At the r²SCAN+rVV10 level, initially bare Mo(110), after adsorbing 3.6 F per nm² (0.84 nm² cell) (remark: from a provisional projection) shows a mean F-Mo ICOHP for added F bonded to 3 Mo of -1.87 eV and an avg. F-Mo bond order from ICOBI, added F on 3 Mo of 0.20.